First-principles data

## otherwise bare Si(001)-(2×1) with one C atom immediately beneath the site, reaction SiH2* → SiH* + H* (decomposition of an adsorbed fragment; the group's H moves to a surface Si atom that is bonded to its site) bridging neighbouring atoms of two dimers in one row (Si and Si), A = 2.36 nm² per surface cell
transition-state theory on rev-vdW-DF2//r2SCAN+rVV10 results
remark: r2SCAN+rVV10 missed its lab check on barriers; a state with two lone dangling bonds may have a lower, spin-polarized form
log k (base 10, s⁻¹), 400 °C: 10.2
log k (base 10, s⁻¹), 600 °C: 10.8
log k (base 10, s⁻¹), 800 °C: 11.2
log k (base 10, s⁻¹), 1000 °C: 11.5

## Si(100)-(2×1), with one OH and one H on each dimer, and every OH on the same side of the row, etch step (*Si)2(*SiH)Si(OH) + HF(g) + H2O(g) → (*Si)2(*SiH)SiF + H2O(g) + H2O(g) (HF replacing OH, with H2O as the proton's relay), 1.18 nm² cell
transition-state theory on ωB97M-V//r2SCAN+rVV10 results
remark: r2SCAN+rVV10 missed its lab check on barriers; a higher saddle may lie on the way; the products lie above the transition state
log10(k/s⁻¹) from the adsorbed state at 25 °C: -1.2
log10(k/s⁻¹) from the adsorbed state at 250 °C: 4.2
log10(k/s⁻¹) from the adsorbed state at 600 °C: 7.0

## clean InAs(110) surface, reaction Bi (adatom) + As (top layer) → Bi (top layer) + As (adatom) (an adatom's exchange into the top layer), A = 1.57 nm² per surface cell
transition-state theory on r2SCAN+rVV10 results
remark: not checked against measurements; a lower path may exist
log k (base 10, s⁻¹), 400 °C: 3.6
log k (base 10, s⁻¹), 550 °C: 5.2
log k (base 10, s⁻¹), 700 °C: 6.3

## amorphous SiO₂ with 4.1×10¹⁴ OH/cm², reaction O-H* + O-ZrCl3* → (O)2ZrCl2* + HCl (later ligand exchange; following O-H* + ZrCl4 → O-ZrCl3* + HCl; the grafted Zr is bonded to one O and one OH of the surface), A = 1.45 nm² per surface cell
transition-state theory on HSE06-D3(BJ)//r2SCAN+rVV10 results
remark: r2SCAN+rVV10 missed its lab check on barriers; a higher saddle may lie on the way; one patch of a glass that a learned potential made; the products lie above the transition state; the saddle may be that of another motion
log k (base 10, s⁻¹), 100 °C: 7.2
log k (base 10, s⁻¹), 200 °C: 8.4
log k (base 10, s⁻¹), 300 °C: 9.1
log k (base 10, s⁻¹), 400 °C: 9.7

## hydroxylated α-Al2O3(0001), with 15.3 bridging OH per nm², reaction O-H* + AlMe2(OiPr) → O-AlMe2* + iPrOH (first ligand exchange), in-plane supercell area of 1.37 nm²
transition-state theory on RPBE//r2SCAN+rVV10 results
remark: r2SCAN+rVV10 missed its lab check on barriers; the products lie above the transition state
log10(k/s⁻¹) from the adsorbed state at 100 °C: 5.2
log10(k/s⁻¹) from the adsorbed state at 200 °C: 6.7
log10(k/s⁻¹) from the adsorbed state at 300 °C: 7.7
log10(k/s⁻¹) from the adsorbed state at 400 °C: 8.5

## clean Ir(111), reaction NMe2* + H* → HNMe2 (ligand's removal by adsorbed hydrogen; following HNMe2 → NMe2* + H*), A = 1.02 nm² per surface cell
transition-state theory on RPBE//r2SCAN+rVV10 results
remark: not checked against measurements; the products lie above the transition state
log k (base 10, s⁻¹), 100 °C: 7.3
log k (base 10, s⁻¹), 200 °C: 8.6
log k (base 10, s⁻¹), 300 °C: 9.4
log k (base 10, s⁻¹), 400 °C: 10.0

## (0001) surface of titanium carrying 0.8 F per nm² on the terrace, etch step *TiF + *F → TiF2(g) (the Ti is an adatom, and takes F from the terrace), surface area of 1.19 nm² per cell
transition-state theory on rev-vdW-DF2//r2SCAN+rVV10 results
remark: not checked against measurements; a higher saddle may lie on the way; its electronic state is in doubt; r2SCAN+rVV10's magnetism here may be an artefact; the products lie above the transition state
base-10 logarithm of the rate constant over the barrier, in s⁻¹, at 25 °C: 1.9
base-10 logarithm of the rate constant over the barrier, in s⁻¹, at 250 °C: 6.7
base-10 logarithm of the rate constant over the barrier, in s⁻¹, at 600 °C: 9.3

## otherwise clean GaN(11-20), reaction OH* → O* + H* (decomposition of an adsorbed fragment; the group's H moves to a surface N atom that is three or more bonds from its site, and its O atom bonds to a surface Ga atom that is two bonds from its site) at two bonded surface atoms (Ga-OH and N-H), 1.14 nm² cell
transition-state theory on RPBE//r2SCAN+rVV10 results
remark: r2SCAN+rVV10 missed its lab check on barriers
log10 of the rate constant of crossing the barrier in s⁻¹ (from the start of the path, 700 °C): 5.8
log10 of the rate constant of crossing the barrier in s⁻¹ (from the start of the path, 900 °C): 7.0
log10 of the rate constant of crossing the barrier in s⁻¹ (from the start of the path, 1100 °C): 7.8

## clean Si(001)-2x1, one P in the nearest non-bonded like site of the top layer, reaction SiH2Cl2(g) → SiHCl2* + H* (dissociative adsorption) at the two atoms of one dimer (bare Si and bare Si), A = 2.36 nm² per surface cell
transition-state theory on rev-vdW-DF2//r2SCAN+rVV10 results
remark: r2SCAN+rVV10 missed its lab check on barriers
log10(k/s⁻¹) from the adsorbed state at 800 °C: 9.9
log10(k/s⁻¹) from the adsorbed state at 1000 °C: 10.2

## clean Si(001)-2×1, with one Sb atom just under the site, reaction SiH4(g) → SiH3* + H* (dissociative adsorption) at the two atoms of one dimer (bare Si and bare Si), 2.36 nm² cell
transition-state theory on r2SCAN+rVV10 results
remark: this method missed its lab check on barriers; a barrierless path may exist; its electronic state is in doubt
log10(k/s⁻¹) from the adsorbed state at 800 °C: 10.5

## β-Si₃N₄(0001) passivated by 6.0 NH₂ and 6.0 NH per nm², etch step (*N)2(*NH)Si(NH2) + HF(g) + HF(g) → (*N)2(*NH)SiF + HF(g) + NH3(g) (HF replacing NH2, with a second HF as the proton's relay), surface area of 1.50 nm² per cell
transition-state theory on HSE06-D3(BJ)//r2SCAN+rVV10 results
remark: r2SCAN+rVV10 missed its lab check on barriers; a higher saddle may lie on the way; the saddle covers only a later part of the step
log10 of the first-order rate constant in s⁻¹ for barrier crossing from an intermediate at 25 °C: -8.3
log10 of the first-order rate constant in s⁻¹ for barrier crossing from an intermediate at 250 °C: 0.7
log10 of the first-order rate constant in s⁻¹ for barrier crossing from an intermediate at 600 °C: 5.6

## amorphous InGaZnO₄ with 6.9×10¹⁴ OH/cm², reaction O-H* + WF6 → O-WF5* + HF (first ligand exchange), A = 1.16 nm² per surface cell
transition-state theory on ωB97M-V//r2SCAN+rVV10 results
remark: r2SCAN+rVV10 missed its lab check on barriers; a lower path may exist; one patch of a glass that a learned potential made; other bonds change too; the products lie above the transition state
log10(k/s⁻¹) from the adsorbed state at 100 °C: 7.5
log10(k/s⁻¹) from the adsorbed state at 200 °C: 8.6
log10(k/s⁻¹) from the adsorbed state at 300 °C: 9.4
log10(k/s⁻¹) from the adsorbed state at 400 °C: 9.9